First-principles data

Task: estimate the r2SCAN meta-GGA result for SrNi$_2$Ir (space group R3m).
Answer: average Bader volume of Sr 20.5 Å3, average Bader volume of Ni 16.7 Å3 and average Bader volume of Ir 25.2 Å3